{"formula": "Tm4HfN5", "sg": "I4/m", "xc": "phonons alone in r2SCAN, at 300 K", "mean free path of conduction electrons at 300 K with the r2SCAN meta-GGA [nm]": 13.9}
{"formula": "B3Ti2V", "sg": "Cmcm, No. 63", "xc": "phonons alone in r2SCAN, at 300 K", "mean free path of conduction electrons at 300 K with the r2SCAN meta-GGA [nm]": 6.5}
{"formula": "SiTiZr", "sg": "P-62m, No. 189", "xc": "phonons alone in r2SCAN, at 300 K", "mean free path of conduction electrons at 300 K with the r2SCAN meta-GGA [nm]": 7.0}
{"formula": "K", "sg": "P6_3/mmc, No. 194", "xc": "phonons alone in r2SCAN, at 300 K", "mean free path of conduction electrons at 300 K with the r2SCAN meta-GGA [nm]": 67.1}